DFT results

gaseous GaMe3(NH3)⁺, doublet, cation of: amminetrimethylgallium by ωB97X-D3(BJ) => highest Hirshfeld spin population on one methyl ligand 0.76, Hirshfeld spin population on the ammine ligand 0.01